Computed values

* NaFeGe3O8 (space group P-1): r²SCAN net magnetic moment μ 0.00 μB/atom
* H4MnO2Cl2 (space group No. 12): AM05 net magnetic moment μ 0.56 μB/atom